Computed values

Compound  Space group  Case  Method  Result
MgGa2  Pbam  -  r2SCAN  bulk modulus K 61 GPa
AgAuTe  P21/c  -  r2SCAN  mean atomic volume 25.5 A^3/atom
trirutile Ta2VO6  -  -  r2SCAN+U  enthalpy of formation -3.03 eV atom⁻¹
Ca2Cu3  Cmce  -  r2SCAN  ρ 4.54 g/cc; E_compound − E_competing phases 10 meV/atom; atomisation energy per atom 3.27 eV atom⁻¹; total DOS at the Fermi energy 0.479 per eV per atom
BeSnP2  I-42d  temperature: 300  Boltzmann equation in PET-MAD, on a structure that the potential relaxed and DFT didn't  mean LTC at 300 K (phonon Boltzmann equation, machine-learned force field) 33.25 W/m·K; lattice contribution to the thermal conductivity at 300 K, maximum over all directions (Boltzmann transport, machine-learnt potential) 34.39 W/m·K; lattice thermal conductivity along the least conductive direction at 300 K (BTE, machine-learned potential) 30.97 W/m·K; highest-to-lowest directional ratio of lattice thermal conductivity κ_l at 300 K obtained by solving the BTE with a machine learning potential (MLP) 1.11; mean lattice contribution to the thermal conductivity at 300 K with all elements monoisotopic (Boltzmann equation, machine-learnt potential) 38.68 W/m·K; average phonon linewidth-to-frequency ratio at 300 K from the Boltzmann transport equation with a machine-learned interatomic potential 0.30 %
BaSr5O6  C2/m  -  HSE06 with independent particles, at long wavelengths  Δn(ω→0) (IPA on HSE06 bands) 0.001; static refractive index (HSE06, independent-particle approximation) 1.82
Ca3CdO4  Cmmm  -  r2SCAN  ρ 4.55 g/cc; E_compound − E_competing phases 1 meV/atom
KHg(OCN)3  Pnma  -  HSE06  computed smallest direct band-gap energy E_g,dir 4.93 eV; computed E_gap with SO coupling 4.84 eV; ρ 3.15 g/cc; E_compound − E_competing phases 215 meV/atom
Ta3N(21-31) slab  P6322  -  r2SCAN  surface energy γ 2.80 J m-2
ordered Mg0.2Zn0.8Te  P3m1  -  Boltzmann equation in the hybrid HSE06  lattice thermal conductivity anisotropy ratio κ_max/κ_min at 300 K (BTE, HSE06) 1.57; HSE06 Boltzmann-transport lattice thermal conductivity κ_l along the poorest-conducting direction at 300 K 7.40 W/m·K; mean relative phonon linewidth at 300 K (BTE, HSE06) 0.96 %; κ_l,avg (HSE06, T = 300 K) 10.2 W/m·K
pyrochlore Y2Hf2O7  Fd-3m  -  Boltzmann equation in r2SCAN  mean relative phonon linewidth at 300 K (BTE, r2SCAN) 15.57 %
NbV2O7  Pa-3  -  HSE06  computed bandgap 0.20 eV
Sr7GeN6  Pbcn  -  AMSET (on r2SCAN's bands)  μ_n (photodiode) 96.2 cm²/Vs; hole mobility in the photodiode 1.7 cm²/Vs
TaMoC  C2/m  -  the Boltzmann equation for a metal (r2SCAN, scaled by Ziman's formula, with PBEsol's spin-orbit correction)  r2SCAN Ziman electron-phonon resistivity at 77 K, SOC-corrected where applicable 2.07 μΩ·cm
CePd5Ag2(1 1 6) slab  I4/mmm  -  r2SCAN+rVV10  surface energy γ 1.63 J m-2
vanadium(III) fluoride  R-3c  -  r2SCAN  maximum on-site magnetic moment 1.53 μB; μ_0M 0.47 T; ferromagnetic stabilization energy relative to the lowest competing magnetic order 4 meV per magnetic atom